SrSn2Te3 in P-3m1 / LDA / calculated energy band gap: 0.64 eV
In₂AlN₃ (101̄0) in P3̄m1, slab thickness = 10.9 Å / r2SCAN / calculated energy band gap: 0.00 eV
Rh₂Pt (110) in I4/mmm, slab thickness = 9.5 Å / r2SCAN+SOC / calculated energy band gap: 0.00 eV
Sc₃Se₂S₂ (110) in C2/m, slab thickness = 3.5 Å / rev-vdW-DF2 (remark: doubtful: a missing or small moment may come from starting with too little spin, or none) / calculated energy band gap: 0.00 eV
UIr2Si2 in P4/nmm, (100) surface, 6.1 Å film / rVV10 (remark: not the ground state) / calculated energy band gap: 0.00 eV; vs lab value: bulk UIr2Si2 (CaBe2Ge2 type, P4/nmm): band gap = 0 eV (a metal, no gap)
ferrous pyrophosphate in C2/m / r2SCAN+rVV10 (remark: doubtful: the run may have ended in a false, metastable or unconverged electronic or spin state) / calculated energy band gap: 0.37 eV
Co₂Ni, (001) surface slab, film thickness ~10 Å, {100}-oriented with respect to the parent cubic axes, Fe in place of the outermost Co / PBEsol+DMFT / calculated energy band gap: 0.00 eV
K₂Mg₂AsBi in P4mm / HSE06 / calculated energy band gap: 1.18 eV
TaFeSi in Pnma / PBEsol+DMFT / calculated energy band gap: 0.00 eV
FeCoZn in I4mm / HSE06 / calculated energy band gap: 0.00 eV
La8AuZn2 in C2/m, (010) surface, 7.8 Å film / r2SCAN / calculated energy band gap: 0.00 eV
Ag₂PbBr₄ in C2/m / HISS / calculated energy band gap: 3.88 eV